{"formula": "Si2N• dangling-bond center near the nitrided SiO2/Si(110) interface", "case": "0.3 Å into the amorphous SiO2 from interface 2, total charge +1, reaction: N-H → bare N + H in a nearby bond", "xc": "r2SCAN + transition-state theory with a kT/h prefactor", "remark": "one path at one site in one model; a carrier stays in the bands, so the reacting atoms have another charge; not checked against measurements", "order of magnitude, log10(k/s⁻¹), of the forward rate with zero-point vibrational energy correction at 125 °C": -23.2, "order of magnitude, log10(k/s⁻¹), of the forward rate with zero-point vibrational energy correction at 400 °C": -8.2, "log10 of the reverse-reaction rate per second with zero-point vibrational energy correction, 125 °C": 1.5, "log10 of the reverse-reaction rate per second with zero-point vibrational energy correction, 400 °C": 6.4}
{"formula": "regular Ga-O bond near the a-HfO2/a-InGaZnO4 interface", "case": "1.4 Å into the amorphous InGaZnO4 from interface 2, total charge 0, reaction: among the atoms of Ga-O + H2, a step that breaks Ga-O and H-H and forms Ga-O, In-H, Zn-O and O-H", "xc": "HSE06 + transition-state theory with a kT/h prefactor", "remark": "one path at one site in one model; a more direct path may be much lower; not checked against measurements", "order of magnitude, log10(k/s⁻¹), of the forward rate with zero-point vibrational energy correction at 125 °C": 2.0, "order of magnitude, log10(k/s⁻¹), of the forward rate with zero-point vibrational energy correction at 400 °C": 6.7, "log10 of the reverse-reaction rate per second with zero-point vibrational energy correction, 125 °C": 0.4, "log10 of the reverse-reaction rate per second with zero-point vibrational energy correction, 400 °C": 5.8}
{"formula": "missing O atom near the interface of amorphous SiO2 with amorphous InGaZnO4", "case": "3.3 Å into the amorphous InGaZnO4 from interface 1, total charge +2, reaction: H in the O vacancy + H on a nearby anion → the vacancy + H2", "xc": "r2SCAN + transition-state theory with a kT/h prefactor", "remark": "one path at one site in one model; not checked against measurements", "order of magnitude, log10(k/s⁻¹), of the forward rate with zero-point vibrational energy correction at 125 °C": -1.5, "order of magnitude, log10(k/s⁻¹), of the forward rate with zero-point vibrational energy correction at 400 °C": 4.6, "log10 of the reverse-reaction rate per second with zero-point vibrational energy correction, 125 °C": 10.1, "log10 of the reverse-reaction rate per second with zero-point vibrational energy correction, 400 °C": 11.5}
{"formula": "a Si dangling bond (backed by two Si and one O) near the interface of HfO2/SiO2 on Si(001)", "case": "0.6 Å into the Si from interface 1, the upper (001) face of Si against SiO2, total charge 0, reaction: Si• + H2O → Si-OH + H", "xc": "HSE06 + transition-state theory with a kT/h prefactor", "remark": "one path at one site in one model; the molecule starts bonded to another atom; the released atom ends up bonded, not free; an end point may not be fully relaxed; not checked against measurements", "order of magnitude, log10(k/s⁻¹), of the forward rate with zero-point vibrational energy correction at 125 °C": -10.9, "order of magnitude, log10(k/s⁻¹), of the forward rate with zero-point vibrational energy correction at 400 °C": -0.9}
{"formula": "C_3≡Si• defect near the interface of SiO2 on the polar faces of 4H-SiC", "case": "0.8 Å into the 4H-SiC from interface 1, the Si face, (0001), of 4H-SiC against SiO2, total charge 0, reaction: Si• + H2O → Si-OH + H", "xc": "HISS + transition-state theory with a kT/h prefactor", "remark": "one path at one site in one model; the released atom ends up bonded, not free; not checked against measurements", "order of magnitude, log10(k/s⁻¹), of the forward rate with zero-point vibrational energy correction at 125 °C": -2.8, "order of magnitude, log10(k/s⁻¹), of the forward rate with zero-point vibrational energy correction at 400 °C": 3.8, "log10 of the reverse-reaction rate per second with zero-point vibrational energy correction, 125 °C": -24.0, "log10 of the reverse-reaction rate per second with zero-point vibrational energy correction, 400 °C": -8.7}
{"formula": "regular Al-O bond near the a-Al2O3/a-InGaZn4O7 interface", "case": "1.3 Å into the amorphous Al2O3 from interface 2, total charge 0, reaction: Al-O + H2 → Al-H + H-O", "xc": "HSE06 + transition-state theory with a kT/h prefactor", "remark": "one path at one site in one model; more than one step, with one saddle converged; not checked against measurements", "order of magnitude, log10(k/s⁻¹), of the forward rate with zero-point vibrational energy correction at 125 °C": -17.8, "order of magnitude, log10(k/s⁻¹), of the forward rate with zero-point vibrational energy correction at 400 °C": -5.0, "log10 of the reverse-reaction rate per second with zero-point vibrational energy correction, 125 °C": 7.8, "log10 of the reverse-reaction rate per second with zero-point vibrational energy correction, 400 °C": 10.1}
{"formula": "regular Hf-O bond near the interface of monoclinic HfO2(001) on amorphous SiO2", "case": "0.3 Å into the monoclinic HfO2 from interface 1, total charge 0, reaction: Hf-O + H2O → Hf-OH + H-O", "xc": "r2SCAN+rVV10 + transition-state theory with a kT/h prefactor", "remark": "one path at one site in one model; not checked against measurements", "order of magnitude, log10(k/s⁻¹), of the forward rate with zero-point vibrational energy correction at 125 °C": -4.0, "order of magnitude, log10(k/s⁻¹), of the forward rate with zero-point vibrational energy correction at 400 °C": 3.2, "log10 of the reverse-reaction rate per second with zero-point vibrational energy correction, 125 °C": 3.6, "log10 of the reverse-reaction rate per second with zero-point vibrational energy correction, 400 °C": 7.7}
{"formula": "SiO2/Si0.75Ge0.25(001) interface with the Si0.75Ge0.25 strained to Si", "case": "Si dangling bond (backed by two Si and one Ge, a centre of the Pb family) near the interface, 0.9 Å into the Si0.75Ge0.25 from interface 1, total charge +1, reaction: Si-H + H on an anion → bare Si + H2", "xc": "HISS + transition-state theory with a kT/h prefactor", "remark": "one path at one site in one model; an end point may not be fully relaxed; the reactants have a lower arrangement; the same calculation in HSE06 missed its lab check", "order of magnitude, log10(k/s⁻¹), of the forward rate with zero-point vibrational energy correction at 125 °C": 5.1, "order of magnitude, log10(k/s⁻¹), of the forward rate with zero-point vibrational energy correction at 400 °C": 8.5}
{"formula": "threefold-coordinated Ga atom with one dangling bond and three N neighbours, near the interface between SiO2 and the polar faces of GaN", "case": "0.7 Å into the GaN from interface 1, the Ga face, (0001), of GaN against SiO2, total charge 0, reaction: Ga• + NH3 → Ga-NH2 + H", "xc": "HISS + transition-state theory with a kT/h prefactor", "remark": "one path at one site in one model; the dangling bond's spin starts on another atom; the released atom ends up bonded, not free; not checked against measurements", "order of magnitude, log10(k/s⁻¹), of the forward rate with zero-point vibrational energy correction at 125 °C": -2.3, "order of magnitude, log10(k/s⁻¹), of the forward rate with zero-point vibrational energy correction at 400 °C": 4.1}
{"formula": "Ge dangling bond bonded to two Si atoms and one Ge atom near the interface between SiO2 and fully relaxed Si0.5Ge0.5(001)", "case": "0.9 Å into the Si0.5Ge0.5 from interface 1, total charge +1, reaction: Ge-H + H on an anion → bare Ge + H2", "xc": "HSE06 + transition-state theory with a kT/h prefactor", "remark": "one path at one site in one model; the reactants have a lower arrangement; this method missed its lab check", "order of magnitude, log10(k/s⁻¹), of the forward rate with zero-point vibrational energy correction at 125 °C": 6.4, "order of magnitude, log10(k/s⁻¹), of the forward rate with zero-point vibrational energy correction at 400 °C": 9.3}
{"formula": "missing oxygen atom near the interface of o-Hf0.5Zr0.5O2(100) on a-SiO2", "case": "5.0 Å into the amorphous SiO2 from interface 1, total charge 0, reaction: Si-Si + H2 → Si-H + H-Si", "xc": "HISS + transition-state theory with a kT/h prefactor", "remark": "one path at one site in one model; may include a change elsewhere in the stack; not checked against measurements", "order of magnitude, log10(k/s⁻¹), of the forward rate with zero-point vibrational energy correction at 125 °C": -16.2, "order of magnitude, log10(k/s⁻¹), of the forward rate with zero-point vibrational energy correction at 400 °C": -4.1, "log10 of the reverse-reaction rate per second with zero-point vibrational energy correction, 125 °C": -24.2, "log10 of the reverse-reaction rate per second with zero-point vibrational energy correction, 400 °C": -8.8}
{"formula": "Si dangling bond with three Si back-bonds in the near-interface region of Si(001) covered by HfO2", "case": "0.7 Å into the Si from interface 2, the lower (001) face of Si against HfO2, total charge +1, reaction: Si-H + H in a bond of the channel → bare Si + H2", "xc": "r2SCAN + transition-state theory with a kT/h prefactor", "remark": "one path at one site in one model; the same calculation in HSE06 missed its lab check", "order of magnitude, log10(k/s⁻¹), of the forward rate with zero-point vibrational energy correction at 125 °C": 2.2, "order of magnitude, log10(k/s⁻¹), of the forward rate with zero-point vibrational energy correction at 400 °C": 6.8, "log10 of the reverse-reaction rate per second with zero-point vibrational energy correction, 125 °C": 7.6, "log10 of the reverse-reaction rate per second with zero-point vibrational energy correction, 400 °C": 10.0}
{"formula": "Si dangling bond with mixed Ge/O/Si backbonding near the interface of a HfO2/SiO2 stack on Si0.75Ge0.25(001) pseudomorphic to Si", "case": "0.6 Å into the Si0.75Ge0.25 from interface 1, the upper (001) face of Si0.75Ge0.25 against SiO2, total charge 0, reaction: Si-H → bare Si + H on a nearby anion", "xc": "HSE06 + transition-state theory with a kT/h prefactor", "remark": "one path at one site in one model; this method missed its lab check", "order of magnitude, log10(k/s⁻¹), of the forward rate with zero-point vibrational energy correction at 125 °C": -29.8, "order of magnitude, log10(k/s⁻¹), of the forward rate with zero-point vibrational energy correction at 400 °C": -12.1}
{"formula": "Si4O5N2 on Si(001)", "case": "Si dangling bond (backed by three Si, a model of the Pb1 centre) near the interface, 1.0 Å into the Si from interface 2, total charge +1, reaction: Si-H + H in a bond of the channel → bare Si + H2", "xc": "HISS + transition-state theory with a kT/h prefactor", "remark": "one path at one site in one model; the H2 is bound to the site; the reactants have a lower arrangement; the same calculation in HSE06 missed its lab check", "order of magnitude, log10(k/s⁻¹), of the forward rate with zero-point vibrational energy correction at 125 °C": 4.5, "order of magnitude, log10(k/s⁻¹), of the forward rate with zero-point vibrational energy correction at 400 °C": 8.2}
{"formula": "an O vacancy near the interface of amorphous HfO2 on amorphous In3GaZn2O8", "case": "0.5 Å into the amorphous In3GaZn2O8 from interface 1, total charge 0, reaction: the O vacancy + H2 → 2 H on its cations", "xc": "r2SCAN+rVV10 + transition-state theory with a kT/h prefactor", "remark": "one path at one site in one model; not checked against measurements", "order of magnitude, log10(k/s⁻¹), of the forward rate with zero-point vibrational energy correction at 125 °C": 1.9, "order of magnitude, log10(k/s⁻¹), of the forward rate with zero-point vibrational energy correction at 400 °C": 6.6, "log10 of the reverse-reaction rate per second with zero-point vibrational energy correction, 125 °C": 2.1, "log10 of the reverse-reaction rate per second with zero-point vibrational energy correction, 400 °C": 6.7}